Simulation summary

Crystal & Case & Method & Remark & Density of states within about 0.4 eV of the Fermi level [states/eV per atom] \\
\hline
Ta$_3$Se$_5$S & freestanding sheet & DFT-PBEsol & doubtful & 0.469 \\